DFT results

ZrTi3Nb3, (001) film, about 15 Å thick (on the ordered crystal's own axes), with Ta for the outermost Zr | HSE12s | electronic density of states near the Fermi level (within about 0.2 eV): 1.081 states/eV per atom
Ga4CoIrSc2(010) (Amm2, No. 38), 6.1 Å thin film | DFT-r2SCAN | electronic density of states near the Fermi level (within about 0.2 eV): 0.750 states/eV per atom
Ta3Mo (Immm) | DFT-PBEsol | electronic density of states near the Fermi level (within about 0.2 eV): 0.926 states/eV per atom | average Fermi velocity: 4.933 10⁵ m/s
AuCa2Ge2(010) (C2/m, No. 12), 8.9 Å thin film | optB88-vdW | electronic density of states near the Fermi level (within about 0.2 eV): 0.417 states/eV per atom
PtVTiSe6 (Cm, No. 8), sheet, number of layers: 1 | HSE06+D3(BJ) (remark: doubtful: the run may have ended in a false, metastable or unconverged electronic or spin state) | electronic density of states near the Fermi level (within about 0.2 eV): 0.159 states/eV per atom | degree of spin polarisation around E_F: 29.47 % | maximum spin magnetic moment on a single atom: 1.605 μ_B
CoSrSi (P4/nmm, No. 129) | HSEsol | electronic density of states near the Fermi level (within about 0.2 eV): 0.401 states/eV per atom
cubic Zr2C (Fd-3m), (001) surface, 9.3 Å film | DFT-PBEsol | electronic density of states near the Fermi level (within about 0.2 eV): 0.632 states/eV per atom
Pt5W(010) (Cmmm, No. 65), 17.6 Å thin film | DFT-r2SCAN | electronic density of states near the Fermi level (within about 0.2 eV): 0.983 states/eV per atom
Ba3Mg2 (P4/mmm) | DFT-HSE06 | electronic density of states near the Fermi level (within about 0.2 eV): 0.831 states/eV per atom
NbTa2ZrN4(11-20) (P-6m2, No. 187), 7.5 Å thin film | DFT-r2SCAN | electronic density of states near the Fermi level (within about 0.2 eV): 0.553 states/eV per atom
Sn2Au2Sr (P21/m, No. 11) | DFT-HSE06 (remark: doubtful) | electronic density of states near the Fermi level (within about 0.2 eV): 0.387 states/eV per atom
SnRu5Ti4 (P4/mmm, No. 123) | DFT-HSE06 | electronic density of states near the Fermi level (within about 0.2 eV): 0.115 states/eV per atom